formula	symmetry	case	theory	outward relaxation perpendicular to the vicinal surface relative to the bulk-terminated position [Å]	average bond length change relative to bulk [%]	occupied d-band center relative to the Fermi level [eV]	magnetic moment on the atom [μB]
cobalt	P6_3/mmc	[-12-10]-oriented step edge, as found on vicinal surfaces inclined toward (0001), on the (10-11) face, unreconstructed, terrace ending in a close pair of planes, one layer high, from the vicinal (30-34) surface with terraces 14.5 Å wide, lowest-energy edge termination in PBEsol, whose least coordinated atom is Co with 7 neighbours, for the Co atom with 11 neighbours within 2.92 Å	DFT (PBEsol)	0.05	-0.2	-2.12	1.56